At the HSE06 level, hexagonal Zr₂SbP (P6₃/mmc, hexagonal) (remark: doubtful: it includes the strain energy of another functional's geometry) shows a formation enthalpy of -1.3 eV per atom.

At the LDA level, CsCl-type CsH (Pm-3m) (remark: doubtful: it includes the strain energy of another functional's geometry) shows a formation enthalpy of -0.3 eV per atom. Experimentally, CsH (cubic, Fm-3m) has a formation enthalpy of -54 kJ/mol (298 K).

At the PET-MAD-S 1.6 (machine-learned potential) level, monoclinic Sc₃GaAl₂N₆ (Cm, monoclinic) shows a formation enthalpy of -1.6 eV per atom.

According to PET-OMat-S (machine-learned potential), monoclinic Nb₅Fe (C2/m, monoclinic) has a formation enthalpy of 0.0 eV per atom.